{"compound": "freestanding (001)-oriented ZrO2 thin film 6 cation layers thick, cut from the ferroelectric orthorhombic Pca2_1 phase", "system": "polar axis ∥ c, O→N substitution on the (+) face and H⁺ added on the (−) face, 1 each per cell (27 Å²)", "method": "PBEsol on r2SCAN+rVV10 geometries", "remark": "not checked against measurements; sensitive to the arrangement of H", "vacuum level (VL) offset of the +P face with respect to the −P face [eV]": 1.23}
{"compound": "freestanding (101)-oriented HfO2 thin film 8 cation layers thick, cut from the ferroelectric orthorhombic Pca2_1 phase", "system": "polarization axis c, +3% applied biaxial strain, adsorbate-free", "method": "r2SCAN on r2SCAN+rVV10 geometries", "remark": "not checked against measurements; it may have no barrier to the lower form; only metastable", "vacuum level (VL) offset of the +P face with respect to the −P face [eV]": -1.46}
{"compound": "freestanding (001)-oriented Hf0.5Zr0.5O2 thin film 6 cation layers thick, cut from the ferroelectric orthorhombic Pca2_1 phase", "system": "c-axis polarization, plane-by-plane Hf/Zr alternation, 1 extra F⁻ on the + surface and as many extra H⁺ on the − surface per 26 Å² cell", "method": "PBEsol on r2SCAN+rVV10 geometries", "remark": "not checked against measurements; sensitive to the arrangement of H", "vacuum level (VL) offset of the +P face with respect to the −P face [eV]": 0.02}